First-principles data

## free-standing ZrO$_2$ slab (parent phase: monoclinic P21/c, orientation: (100), cation layers: 6), with 2 HCl taken up on each face per 28 Å² cell
r2SCAN+rVV10 results
remark: the same calculation in HSE06 missed its lab check; sensitive to the arrangement of H; the k-mesh can miss a band edge
IE from the bulk valence band edge (two-face mean): 8.64 eV

## freestanding Hf$_{0.5}$Zr$_{0.5}$O$_2$ membrane with (111) faces and 5 cation layers, derived from the polar oIII polymorph (Pca2_1), polar axis c, Hf and Zr in alternate planes, at +1.5% biaxial strain, with 1 × (OH⁻ added on the positive face and H⁺ added on the negative face) per 47 Å² cell
one-shot HSE06 on r2SCAN+rVV10 orbitals and geometries results
remark: this method missed its lab check; sensitive to the arrangement of H; the k-mesh can miss a band edge
ionisation energy I from bulk E$_v$ at the surface with positive bound charge: 7.73 eV
ionization energy from the bulk VBM at the negative polar surface: 7.04 eV

## free-standing α-Al$_2$O$_3$(01$\bar{1}$2) slab (corundum, R$\bar{3}$c) with 8 cation layers, indexed on a 4.8 × 4.8 × 13.0 Å cell, with 2 H2O taken up on each face per 24 Å² cell
r2SCAN+rVV10 results
remark: not checked against measurements; sensitive to the arrangement of H; the k-mesh can miss a band edge
ionisation energy I (mean of top and bottom faces): 6.75 eV
electron affinity χ (two-surface average): 0.69 eV
calculated bandgap energy (counting any surface states): 6.07 eV

## 5-cation-layer unsupported (110) slab of polar Pmn2_1 HfO$_2$, indexed on a 3.4 × 5.1 × 3.8 Å cell, at +3% biaxial strain, bare
r2SCAN+rVV10 results
remark: not checked against measurements; the k-mesh can miss a band edge
ionisation energy I (mean of top and bottom faces): 6.96 eV
electron affinity χ (two-surface average): 3.05 eV
calculated bandgap energy (counting any surface states): 3.91 eV

## a free-standing (100) film of 6 cation layers cut from cubic (fluorite, Fm-3m) CeO2, with 4 H2O taken up on each face per 29 Å² cell
HSE06 on r2SCAN+rVV10 geometries results
remark: this method missed its lab check; some molecules are loosely bound and turn easily; sensitive to the arrangement of H; the k-mesh can miss a band edge
IE from the bulk valence band edge (two-face mean): 8.08 eV

## a free-standing (001) film of 6 cation layers cut from brookite (Pbca) TiO2, indexed on a 9.2 × 5.4 × 5.1 Å cell, with 2 × (O replaced by 2 F) on each face per 50 Å² cell
r2SCAN+rVV10 results
remark: not checked against measurements; the k-mesh can miss a band edge
ionisation potential referenced to the higher of the two faces' vacuum levels: 8.21 eV
ionization energy (IE) on the side with the lower vacuum energy: 7.95 eV
E$_{EA}$ on the high-vacuum-level side of the film: 5.48 eV
χ (surface with lower E$_{vac}$): 5.22 eV
calculated bandgap energy (counting any surface states): 2.73 eV